Calculated properties

- V6IrAu [Pm-3], neutral Ir-on-Au antisite, 32-atom cell, from the pure elements: PBEsol defect formation enthalpy ΔHf -1.7 eV